DFT results

Within r2SCAN+rVV10, ZnNaCsCl4 (space group P21/m) is found to have an electron density of states mass of 0.43 m_e, an effective density of conduction states at 300 K of 7.1e+18 per cm³, a distance to the next conduction band of 1.25 eV, a hole mass of 2.2 m_e, a hole density of states mass of 4.3 m_e and an effective density of valence states at 300 K of 2.3e+20 per cm³.